Computed values

Calculations on Ra2PdWO6 (Fm-3m) with r2SCAN yield a calculated density of 9.50 g/cm3, an energy relative to the most stable decomposition products of 65 meV atom⁻¹ and an energy of cohesion of 5.55 eV/atom.
With r2SCAN, we obtain for Mn3CuSi4 (R3) a calculated density of 6.12 g/cm3, an energy relative to the most stable decomposition products of 69 meV atom⁻¹, an energy of cohesion of 4.22 eV/atom and a DOS at the Fermi level of 0.23 per eV per atom.
With HSE06, we obtain for β-platinum dioxide (#58) a calculated direct band gap of 2.18 eV.
With r2SCAN+U+rVV10, we obtain for rhombohedral Cs3MgMn2Cl9 (#160) a current spin polarization along the optimal direction of 0.0 %, a largest altermagnetic band splitting of 0.00 eV and a mean altermagnetic spin-splitting energy ⟨ΔE⟩ of 0.000 eV.